First-principles data

## Ba2SrO3 (Immm), O vacancy, site 4j at 0.5 0 0.15
r2SCAN with HSE06 band edges results
remark: further charges may be stable
E_ZPL (hole capture, initial charge +1): 2.21 eV
dFC (hole capture, initial charge state +1): 0.62 eV
⟨ħω⟩ (h⁺ capture, initial q = +1): 40 meV
lower bound on the Huang–Rhys factor S for hole capture in charge state +1: 15.6
classical barrier for nonradiative hole capture in charge state +1: 1.01 eV
PL band maximum ħω_max for radiative capture of a VBM hole in charge state +1: 1.59 eV

## ordered Mg0.4Cd0.6Se (I-4m2, No. 119), Tb_{Cd}, 4e site, x = 0, y = 0, z = 0.2, in the growth limit that most favours the defect
r2SCAN+rVV10 with HSE06 band edges results
formation energy with the Fermi level at midgap: 0.55 eV

## YbSe2 (P4/nmm), (100) surface, ending in YbSe2 over YbSe2
r2SCAN meta-GGA results
vertical relaxation of surface ytterbium (negative towards the centre of the slab): -0.30 Å

## dicalcium diborate (P21/c, No. 14), V_{O}^{0}, Wyckoff 4e, x = 0.47, y = 0.55, z = 0.6, oxygen-rich growth conditions
r2SCAN meta-GGA results
ΔEf: 5.94 eV

## (100)-oriented Ca6ZrSe8 surface (Fm-3m, No. 225), Ca2ZrSe4 termination above Se, from the bulk band edges
HSE06 hybrid DFT results
ionization potential (IP): 5.69 eV

## (10-11)-oriented V4AlC2P surface (P-6m2, No. 187), P termination above V and C
r2SCAN meta-GGA results
electron work function: 4.72 eV

## monoclinic zirconium oxide (P21/c, No. 14), nearest-neighbor Hf_{Zr}–Ti_{Zr} pair
HSE06 hybrid DFT results
charge-state transition level (+/0) referenced to the VBM: 0.29 eV
charge-state transition level (+/0) under the CBM: 4.91 eV
charge-state transition level (0/-) referenced to the VBM: 3.70 eV
charge-state transition level (0/-) under the CBM: 1.50 eV
charge-state transition level (-/2-) referenced to the VBM: 5.10 eV
charge-state transition level (-/2-) under the CBM: 0.11 eV

## (101)-oriented inverse spinel copper(II) gallate surface (Imma, No. 74), a half layer of Cu termination above Ga
r2SCAN meta-GGA results
surface energy σ: 1.58 J/m²

## CuAsO4 (C2/m, No. 12)
r2SCAN+rVV10 results
theoretical smallest direct gap: 1.22 eV

## cotunnite (lead dichloride), Cl vacancy hopping, ion charge: -1, path: the easiest that leads in all three directions
r2SCAN+rVV10 on a learned potential's paths results
Em (3D): 0.31 eV

## orthorhombic Sb2Se3 (Pnma), H on Se's site, site 4c at 0.37 0.25 0.55
r2SCAN+rVV10 with HSE06 band edges results
remark: further charges may be stable
charge-state transition level (+/-) referenced to the VBM: 0.95 eV
charge-state transition level (+/-) under the CBM: 0.46 eV

## β-Si3N4 (P63/m), Al on Si's site next to Ti on Si's site
PBE0 results
charge-state transition level (0/-) referenced to the VBM: 0.92 eV
charge-state transition level (-/2-) referenced to the VBM: 4.69 eV

## TlTaS3 (Pnma, No. 62), F_{S}, direct coordinates 0.25 0.25 0.79, Wyckoff symbol 4c
HSE06 hybrid DFT results
charge-state transition level (+/0) referenced to the VBM: 1.09 eV
charge-state transition level (+/0) under the CBM: 0.00 eV

## Mg4ZnO5 (C2/m), interstitial Zn
r2SCAN with HSE06 band edges results
remark: further charges may be stable
number of unpaired spins in charge state +2: 0.00
number of unpaired spins in charge state +1: 1
number of unpaired spins in charge state 0: 0.00

## ZrMnSi2 (Immm, No. 71), V_{Si}^{0}, 4f site (0.26, 0.5, 0), under Si-rich conditions
r2SCAN meta-GGA results
formation energy without structural relaxation: 2.30 eV
variation of the total magnetic moment: 0.0 Bohr magnetons

## alpha-zinc aluminum sulfide, H_{i}
r2SCAN with HSE06 band edges results
charge-state transition level (+/-) referenced to the VBM: 2.31 eV
charge-state transition level (+/-) under the CBM: 1.12 eV